First-principles data

r2SCAN meta-GGA predicts that orthorhombic perovskite lanthanum gallate has a magnetic moment of 0.00 Bohr magnetons per atom. r2SCAN meta-GGA gives Li$_{3}$Mn$_{4}$Co$_{5}$Sb$_{4}$ [P$\bar{4}$3m] a magnetic moment of 1.14 Bohr magnetons per atom. r2SCAN meta-GGA gives AgZnSbTe$_{4}$ [I$\bar{4}$] a magnetic moment of 0.00 Bohr magnetons per atom. r2SCAN meta-GGA gives CaZnSb$_{2}$ [I4/mmm] a magnetic moment of 0.00 Bohr magnetons per atom. r2SCAN meta-GGA gives YMgAu$_{2}$ [Fm$\bar{3}$m] a magnetic moment of 0.00 Bohr magnetons per atom. r2SCAN meta-GGA gives Ba$_{5}$C$_{24}$F$_{8}$ [P$\bar{3}$] a magnetic moment of 0.00 Bohr magnetons per atom. r²SCAN+rVV10 gives Cs$_{2}$RbO [P$\bar{3}$m1] a magnetic moment of 0.00 Bohr magnetons per atom. r2SCAN meta-GGA predicts that Zr$_{8}$Tc [C2/m] has a magnetic moment of 0.00 Bohr magnetons per atom. r2SCAN meta-GGA gives Ga4Al [I4/m] a magnetic moment of 0.00 Bohr magnetons per atom. r2SCAN meta-GGA gives BeAl$_{2}$C$_{2}$ [R3m] a magnetic moment of 0.00 Bohr magnetons per atom. r²SCAN+rVV10 predicts that Cs2RbVTe3Se [Pmn21] has a magnetic moment of 0.00 Bohr magnetons per atom. r²SCAN+U predicts that CuMoO2 [R-3m] has a magnetic moment of 0.00 Bohr magnetons per atom. r²SCAN+rVV10 gives Li$_{2}$La$_{3}$Se$_{4}$ [R$\bar{3}$m] a magnetic moment of 0.00 Bohr magnetons per atom. r2SCAN meta-GGA gives Co$_{3}$RuB$_{5}$ [P$\bar{1}$] (remark: the magnetic order is undecided) a magnetic moment of 0.00 Bohr magnetons per atom. r2SCAN meta-GGA gives NiCrTiS4 [Imma] a magnetic moment of 0.28 Bohr magnetons per atom. r²SCAN+U predicts that PbV2O6 [C2/m] has a magnetic moment of 0.00 Bohr magnetons per atom.